When KNaPuSe<sub>3</sub> (space group No. 11) is calculated with r2SCAN+rVV10, the average QTAIM atomic volume of K is 20.8 Å^3, the average QTAIM atomic volume of Na is 10.1 Å^3, the average QTAIM atomic volume of Pu is 20.6 Å^3 and the average QTAIM atomic volume of Se is 39.0 Å^3.